DFT results

formula & symmetry & theory & result \\
\hline
Ag$_{4}$SbS$_{5}$ & I4/m & DFT-r2SCAN & unscreened plasma energy of free electrons 3.43 eV; least unscreened plasma energy over polarisations 2.43 eV; lowest plasmon 17.41 eV; sunlight absorbed by an opaque piece 52 %; daylight through a 10 nm film 59 %; width of hyperbolic range 0.00 eV \\
FeNi$_{12}$Sb$_{3}$ & P4/mmm & DFT-r2SCAN & magnetisation 0.36 T; spin polarisation at Fermi level -15 % \\
KFeCr$_{2}$O$_{8}$ & P$\bar{3}$ & r²SCAN+U & volume 15 Å³/atom \\
KReH$_{2}$Cl$_{8}$ & P$\bar{1}$ & r²SCAN+rVV10 & volume 23 Å³/atom \\
Rh$_{2}$PtZn$_{4}$ & I4/mmm & DFT-r2SCAN & elastic constant (C11) 238 GPa; elastic constant (C12) 127 GPa; elastic constant (C13) 130 GPa; elastic constant (C33) 225 GPa; elastic constant (C44) 96.0 GPa; elastic constant (C66) 90.0 GPa \\
Y$_{2}$Mg$_{17}$ & R$\bar{3}$m & DFT-r2SCAN & formation energy 0.0 eV/atom \\
Ta$_{8}$Nb$_{2}$Pd & C2/m & DFT-r2SCAN & volume 18 Å³/atom \\
La$_{2}$RhZn & P2$_{1}$/m & DFT-r2SCAN & field gradient Vzz (Rh) -12.9 ×10²¹ V/m²; field gradient's asymmetry (Rh) 0.36; field gradient Vzz (Zn) -3.02 ×10²¹ V/m²; field gradient's asymmetry (Zn) 0.19; quadrupole coupling size (Zn) 8.90 MHz; highest NQR line (Zn) 2.65 MHz \\